First-principles data

formula & space group & system & functional & remark & result \\
\hline
Al3Nb & I4/mmm & Ti on Nb's site, D022 structure & GGA-PBEsol & not checked against measurements & defect formation energy relative to the lowest-energy Ti site at the Al-rich limit where a native defect becomes spontaneous 0.00 eV; defect formation energy relative to the lowest-energy Ti site at the Nb-rich limit where a native defect becomes spontaneous 0.92 eV; formation energy relative to the most stable Ti site, at the midpoint of the chemical potential range 0.00 eV \\
AlRu & No. 221 & Ti-on-Ru substitution & r²SCAN & not checked against measurements & defect formation energy relative to the lowest-energy Ti site at the Ru-rich limit where a native defect becomes spontaneous 2.53 eV; defect formation energy relative to the lowest-energy Ti site at the Al-rich limit where a native defect becomes spontaneous 0.63 eV; formation energy relative to the most stable Ti site, at the midpoint of the chemical potential range 1.58 eV \\